Simulation summary

vacant Si site near the interface between a SiO2 overlayer and Si0.75Ge0.25(001) constrained to the in-plane lattice of Si, z = 4.8 Å into Si0.75Ge0.25, with z = 0 at interface 2, site surrounded by 1 Ge and 3 Si nearest neighbours by r²SCAN (remark: one site in one model; one charge is only metastable; a nearby site is lower; a lower state of another sort isn't counted; includes a wider rearrangement of the stack; the same calculation in HSE06 missed its lab check) -> transition level above valence band of Si0.75Ge0.25 (-1/-2) 0.69 eV